| Crystal | Space group | System | Theory | Remark | Result |
|---|---|---|---|---|---|
| a single Re adatom on Ti(0001) | - | - | transition-state theory on RPBE with PBEsol's prefactor | the same calculation in r2SCAN+rVV10 missed its lab check on barriers | adatom hop rate per path along the easy diffusion direction at 25 °C 1.3e+08 s⁻¹; adatom hop rate per path along the easy diffusion direction at 100 °C 9.1e+08 s⁻¹; adatom hop rate per path along the easy diffusion direction at 250 °C 8.1e+09 s⁻¹; adatom hop rate per path along the easy diffusion direction at 400 °C 2.7e+10 s⁻¹ |
| NH2NH adsorbed on Mo(110) precovered with 1.1 PhMe per nm² | - | A = 1.75 nm² | r2SCAN+rVV10//rev-vdW-DF2 | the same calculation in rev-vdW-DF2 missed its lab check on clean surfaces | E_f (vs. NH₃(g), H₂(g)) -0.20 eV |
| the reaction Pt(CH3C(O)CHC(CH2)O)(acac)* → Pt(acac)* + CH3C(O)CHC(CH2)O* on Si-terminated PtSi(011) (axes b < a < c) | - | acac: acetylacetonate | optB88-vdW//rev-vdW-DF2 | the same calculation in rev-vdW-DF2 missed its lab check | energy barrier for the surface reaction from the adsorbed initial state 0.34 eV |
| ZrO₂ on Al₂O₃ (both amorphous) | - | Zr atom (bonded to 4 O at 1.96 to 2.12 Å; 2.0 Å from the defect's centre; 0.7 Å into the amorphous ZrO2 from the interface) at an O vacancy (charge 0; 1.1 Å into the amorphous Al2O3 from the interface) in a stack | r2SCAN ΔSCF on HSE06 geometries | atoms' shifts narrowly missed their lab check; one small model of the interface | Zr 3d core-level shift with respect to the mean binding energy in the interior of a-ZrO₂ without the defect -0.87 eV |
| Si_Se point defect in suspended monolayer 1T-HfSe₂ | - | - | hybrid DFT (HSE06) | a charge is only barely stable; such values missed their lab check | ε(+/2+) − E_v 0.67 eV; E_c − ε(+/2+) 0.69 eV; charge-state transition energy E(+2/+1) on the absolute vacuum scale -5.46 eV; ε(0/+) − E_v 0.78 eV; E_c − ε(0/+) 0.58 eV; charge-state transition energy E(+1/0) on the absolute vacuum scale -5.35 eV |
| Al(111) clean surface | - | reaction WF5* → WF4* + F* (further dissociation; following WF6 → WF5* + F*; the grafted W is bonded to four Al of the surface), surface supercell of 1.10 nm² | r2SCAN+rVV10 | not checked against measurements; a structure isn't fully relaxed; the initial surface has a lower form; the starting surface has a lower form | reaction energy to the product, at the best site found -0.96 eV |
| bare W(100) | - | one impact of a neutral 25 eV He atom, incident along the normal, on a line that passes 1.16 Å from W at the top and 1.63 Å from W at the top, slab at 0 K, depths below the host's highest atom, negative above it | r2SCAN molecular dynamics | one trajectory, not a mean | projectile d_NN (t = 0.4 fs) 3.52 Å; projectile d_NN (t = 2.3 fs) 2.92 Å; projectile d_NN (t = 4.1 fs) 2.33 Å; projectile d_NN (t = 6 fs) 1.80 Å; projectile d_NN (t = 8 fs) 1.38 Å; projectile d_NN (t = 10.3 fs) 1.33 Å |
| α-cristobalite SiO2(101) with 4.9 single silanols per nm² | - | surface O atom (bonded to H and Si, and to Al of the adsorbate; 0.1 Å below the adsorbate-free surface's top heavy atom) beside the adsorbed product of the step O-AlEt2* + O3 → O-AlEt(OOOEt)* (earlier: AlEt3 monomer binds at O-H and loses Et as C2H6), coverage 0.61 per nm² | r2SCAN on r2SCAN+rVV10 geometries | the product may have lower forms | atoms-in-molecules (AIM) charge on O in the ground state -1.52 e; Bader charge on core-ionised O, counting the hole's positive charge -0.95 e |
| monolayer α-In₂Se₃-type Al₂Se₂Te whose planes run Se, Al, Te, Al, Se from the bottom | - | relaxed from a polar seed structure with metal-anion tetrahedra below and octahedra above | DFT (PBEsol) | not checked against measurements; another form is lower than the polar one | valence band edge referenced to the upper vacuum level -5.449 eV; CBM energy referenced to the top-surface vacuum level -4.974 eV |
| F-43m InSb host with germanium incorporated at 6.25% of the antimony lattice positions (9.0×10²⁰ cm⁻³) | - | periodic impurities in the neutral charge state, lattice vectors from r2SCAN+rVV10 before doping | DFT (r2SCAN) | the same calculation in HSE06 missed its lab check | spin-orbit correction to the optical mass of the rigid-band host at equal hole concentration 28 % |
| monoclinic hafnium dioxide | - | complex formed by substitutional Mg on the Hf site and substitutional Sc on the Hf site (Mg_Hf–Sc_Hf), charge 0, spin 1/2, about C1 symmetry, nucleus: Mg with 7 O at 2.00 to 2.44 Å, part of the defect, 2.44 Å from the atom with the most spin | DD-PBE0 on HSE06 geometries | the sign means little, as η is near 1 | ²⁵Mg quadrupolar coupling constant C_Q 3.79 MHz |
| gas-phase dissociative electron attachment e⁻ + VCpF → VCp⁻ + F | - | - | B2GP-PLYP-D3(BJ)//ωB97X-D3(BJ) | not checked against measurements; a ground state's spin is unsure | thermochemical threshold E_th(0 K) 6.27 eV |
| alpha-aluminium oxide | R3̄c, No. 167 | complex formed by substitutional F on the O site and substitutional Hf on the Al site (F_O–Hf_Al), charge +1, spin 1/2, about C1 symmetry, nucleus: O with 3 Al at 1.81 to 1.96 Å and 1 Hf at 2.12 Å, 2.12 Å from the atom with the most spin | hybrid DFT (HSE06) | - | isotropic ¹⁷O HFCC -24.5 MHz; anisotropic part b of the ¹⁷O hyperfine interaction (A∥ = a_iso + 2b) -8.06 MHz; e²qQ/h for ¹⁷O 2.37 MHz; electric field gradient asymmetry parameter 0.10; net spin within the atom's Voronoi cell 0.072 electrons; s-orbital spin population in the atom's PAW sphere 0.003 electrons |
| Ge₄Se₃S | P1̄, No. 2 | substitutional Mg on the Ge site (Mg_Ge), at the 2i position of the ordered alloy, a site surrounded by 1 S and 2 Se atoms at 2.53 Å on average | DD-RSH-CAM | - | only stable charge state q 0.00 e |
| Ru | P63/mmc | solute Co on the (0001) surface, unreconstructed, with the A step (close-packed, with a square microfacet), on the vicinal (01-19) surface with terraces 10.5 Å wide on average, between A and B steps in turn, one Co per 8.1 Å of step, with Co in place of a top-layer Ru atom at the step's foot | r2SCAN+rVV10 on rescaled PBEsol geometries | this functional magnetizes the slab; a lower electronic state may be missing | local magnetic moment on Co 1.9 μB |
| amorphous indium-zinc oxide (1:2 In:Zn) | - | Zn atom (neighbours O at 1.89, 2.01, 2.02 and 2.03 Å; nearest metal Zn at 2.72 Å; 2.65 Å from the defect) at an O vacancy (charge +2; the missing O was bonded to 1 In and 3 Zn; nearest metals Zn at 1.9 Å, Zn at 2.3 Å, In at 2.3 Å, Zn at 2.6 Å and Zn at 2.9 Å) | HSE06 ΔSCF on r2SCAN geometries | not checked against measurements; a learned potential made the glass; without the cell's charged background, about 0.2 eV higher per unit of positive charge | Zn 2p core-level binding energy shift relative to the Zn average in the defect-free film 0.12 eV |
| hafnium zirconate | Pc, No. 7 | complex formed by substitutional C on the O site and substitutional C on the O site (C_O–C_O), polar orthorhombic phase, Hf and Zr in alternate (001) planes, charge +1, spin 1/2, on the O site with 2 Hf and 2 Zr at a mean 2.19 Å and the O site with 2 Hf and 2 Zr at a mean 2.19 Å, about C1 symmetry, nucleus: C with 1 C at 1.30 Å, 2 Zr at 2.27 to 2.32 Å and 2 Hf at 2.52 to 2.89 Å, part of the defect, 1.3 Å from the atom with the most spin | hybrid DFT (HSE06) | this charge is never the stable one | isotropic HFCC for ¹³C -10.1 MHz; axial component b of the carbon-13 hyperfine tensor (A∥ = a + 2b) 21.2 MHz; net spin within the atom's Voronoi cell 0.233 electrons; s-orbital spin population in the atom's PAW sphere 0.002 electrons; spin-up minus spin-down p occupation in the atom's PAW sphere 0.096 electrons |
| monoclinic zirconium oxide | - | complex formed by substitutional C on the O site and substitutional Si on the Zr site (C_O–Si_Zr), charge +3, spin 1/2, on the O site with 3 Zr at a mean 2.09 Å, about C1 symmetry, nucleus: Zr with 7 O at 2.05 to 2.46 Å, 3.21 Å from the atom with the most spin | r2SCAN on HSE06 geometries | the isotropic part is numerically unsure by about 3 MHz; the isotropic part lacks core polarization; in a test radical the isotropic part was over 25% off the all-electron value | a_iso(⁹¹Zr) -24.0 MHz |
| antipolar orthorhombic Pbca Hf₀.₂₅Zr₀.₇₅O₂ with a gallium cation fraction of 12.5% and a compensating oxygen-vacancy concentration of 3.12% of O sites | - | zero pressure, one Zr₂₁Hf₇Ga₄O₆₂ SQS | DFT (PBEsol) | not checked against measurements; the polar phase is strongly distorted | energy relative to the polar orthorhombic Pca2_1 phase 18.6 meV per formula unit |
| bare 4H-SiC(11-20) | - | surface Si atom (bonded to 3 C, and to S of the adsorbate; 0.1 Å below the adsorbate-free surface's top heavy atom) beside intact adsorbed EtSH, coverage 0.93 per nm² | r2SCAN+rVV10 | at best metastable, as a reacted form is lower | minimum Si–C bond length 1.80 Å; length of the longest silicon–carbon bond 1.89 Å; r(Si_surf–S_ads) 2.34 Å |
| a-InGaZnO (In:Ga:Zn = 10:1:1) | - | O atom (bonded to 4 In; 2.92 Å from the defect) at an O vacancy (charge +2; the missing O was bonded to 4 In; nearest metals In at 2.2 Å, In at 2.4 Å, In at 2.7 Å, In at 2.8 Å and In at 3.5 Å) | HSE06 on r2SCAN geometries | such values missed their lab check; a learned potential made the glass; the sign means little, as η is near 1 | ¹⁷O C_Q 2.43 MHz |
| the reaction Zn(C2H5)F* → ZnF* + C2H5* on Pt(111) | - | - | harmonic transition-state theory on rev-vdW-DF2 | this method missed its lab check on barriers; the saddle is mainly another motion than the bond's breaking | log10 of the forward rate constant in s⁻¹ at 200 °C 10.9; log10 of the forward rate constant in s⁻¹ at 300 °C 11.2; log10 of the forward rate constant in s⁻¹ at 400 °C 11.4; log₁₀(k_−1/s⁻¹), reverse step, per site with θ = 1 for each reacting adsorbate, T = 300 °C 0.9; log₁₀ of the surface reaction probability per collision from the gas phase at 300 °C 0.0 |
| β-phase Ga₂O₃ (C2/m) doped on Ga sites to V/(V + Ga) = 1.67 at.% (6.3×10²⁰ V atoms/cm³) | - | periodic supercell, dopant charge state q = 0, site next to 6 O, undoped r2SCAN cell parameters, SOC not included | LAK on r2SCAN geometries | not checked against measurements | total magnetic moment per dopant 2 μB; local spin moment m_V 1.85 μB; magnetic moment on the nearest neighbors of V -0.02 μB |
| a-InGaZnO (In:Ga:Zn = 3:2:1) | - | O atom (bonded to 3 In; 3.48 Å from the defect) at an O vacancy with one H 2.4 Å away (charge -1; as H on metal; the missing O was bonded to 1 In, 1 Ga and 2 Zn; the metals nearest to the vacant site are In at 1.7 Å, In at 1.9 Å, Ga at 2.5 Å, In at 2.5 Å and In at 3.4 Å) | DFT (r2SCAN) | such values missed their lab check; a learned potential made the glass; it may ionize in a larger cell; metals trap two of the electrons, and in HSE06 such forms are almost never as stable as charge +1 | ¹⁷O C_Q 3.93 MHz; quadrupolar asymmetry parameter η_Q 0.49 |